compound & symmetry & case & functional & result \\
\hline
Al$_2$Zn$_2$Mg (100) & I4/mmm & film thickness 5.8 Å & TM & calculated electronic band gap 0.00 eV \\
Zr$_3$Hf$_9$N$_5$F & Cm & middle impurity pair & r²SCAN & near-Fermi-level density of states (DOS, window half-width ≈ 0.4 eV) 0.517 states/eV per atom \\
Y3Au2Al3 & P-62m & Pt substituting for Au, 25% Pt & revTPSS & near-Fermi-level density of states (DOS, window half-width ≈ 0.4 eV) 0.649 states/eV per atom \\
Co$_3$Ir$_3$Ru & P6$_3$/m & - & PBEsol & lattice parameter a 6.921 angstrom; lattice constant c 4.187 angstrom \\